DFT results

crystal & space group & system & functional & result \\
\hline
Sc$_3$In$_5$BAl$_3$N$_{12}$ & P31m & - & r2SCAN+D3(BJ)-ATM & V/N 12.9 Å3/atom \\
rutile-type NiF$_2$ & - & neutral F self-interstitial ($\mathrm{F_{i}}$), 24-site supercell, μ_Ni at the Ni-rich limit & PBEsol & E$_f$ 3.19 eV \\
HfSeS & Cm & two-dimensional crystal, layer number N = 1 & HSE06@PBE & ionisation energy 6.40 eV \\
Na$_2$SnSe$_3$ & P$\bar{1}$ & - & HSE06@PBE & computed band gap E$_g$ 1.97 eV \\
TaNb$_3$P$_4$ & C2 & neutral Nb-on-Ta antisite defect ($\mathrm{Nb_{Ta}}$), vs. pure elements, 32 atoms/cell & SevenNet-l3i5 (machine-learned potential) & E$_f$ -0.12 eV \\
Fe2Co3 & I4/mmm & neutral Co vacancy (14-fold site), 25-atom cell, Fe-rich & PBE & E$_f$ 1.46 eV \\
Sn$_3$Si & P$\bar{4}$m2 & - & PBE & a-axis lattice constant 4.487 angstrom; unit-cell edge length c 6.385 angstrom \\
Ge$_3$Si$_2$C(100) surface & Imm2 & 3.6 Å thick film & LDA & nearest-neighbor distance averaged over all atoms 1.986 angstrom; slab thickness between the outermost nuclei 2.876 angstrom; minimum interatomic distance 1.798 angstrom \\